Calculated properties

PBE+U predicts that the (100) face of Mg3Zn2O5 (magnesium zinc oxide) (C2/m, monoclinic) (4.3 Å thin film) has a work function Φ of 5.06 eV.
In the lab, Te (A8, P3121) shows a work function of 4.76 eV (photoelectric). DFT (r2SCAN) predicts that trigonal Te(0001) surface (P3_221, trigonal) (9.9 Å thin film) has a work function Φ of 4.73 eV.